Simulation summary

According to PBEsol, eta-AuSn4 (space group Ccce) has a density of states within about 0.2 eV of the Fermi energy of 0.419 states/eV per atom.